{"formula": "Al2Pt4YMg", "case": "(11-20)-oriented film, slab thickness of about 9 Å, indexed in the ordered cell, Mg atoms nearest the surface replaced with Cd", "xc": "PBEsol", "density of states within about 0.2 eV of the Fermi level [states/eV per atom]": 0.448}